PBE run on ordered Mg₂Si₀.₇₅Ge₀.₂₅ (Pm3̄m) finished: shear modulus (Hill average) = 43.04 GPa, Young's modulus (Hill average) = 101.8 GPa, highest zone-centre vibration of the computed cell = 324.3 cm⁻¹, energy of mixing from Mg2Si and Mg2Ge in the Fm-3m structure = 0.14 meV/atom, Poisson's ratio (Hill average) = 0.183, longitudinal speed of sound in a polycrystal = 7.013 km/s
rev-vdW-DF2 run on ordered Sn₀.₅Ge₀.₅S (P2₁/m), ultrathin sheet, 1L finished: electron affinity = 4.00 eV
rev-vdW-DF2 run on Bi₃SbTe₆ (Pm), ultrathin sheet, thickness of 2 layers finished: hole mass (harmonic mean over directions) = 0.268 m_e
LDA run on SrCdF4 (R-3m), (11-20) surface, 4.0 Å film (remark: doubtful: it includes the strain energy of another functional's geometry) finished: surface energy = 0.57 J/m²
LAK run on AgCrS₂ (R3m), neutral sulfur-on-silver antisite (SAg), 28-atom simulation cell, -2% equibiaxial strain parallel to (0001) finished: net spin moment of the cell = 20 μB, largest spin moment on one atom = 2.956 μB
r²SCAN run on Ti₃IrSi₄ (Pm), neutral silicon vacancy (VSi) (site 4 of 4), 32-atom simulation cell finished: density of states within about 0.4 eV of the Fermi level = 0.554 states/eV per atom
r²SCAN run on Cd₂PI (P3m1) finished: volume = 32.2 Å³ per atom
PET-OMAD-S (machine-learned potential) run on ordered Sn₀.₅Si₀.₅Ge₂Pb (I4̄) finished: bulk modulus = 50 GPa
r²SCAN run on Sr2Br2ClI (P3m1) finished: volume = 46.9 Å³ per atom
MS2 run on zinc-blende AlP (F4̄3m) finished: volume = 20.5 Å³ per atom
PBEsol run on MgFeF₄ (Cmmm), (010) face, film 3.4 angstroms in thickness finished: largest spin moment on one atom = 3.563 μB
HSE06@PBE run on Si₂N₂O, (110)-cut slab, about 9 Å thick, with arsenic in place of the outermost nitrogen finished: calculated band gap = 1.50 eV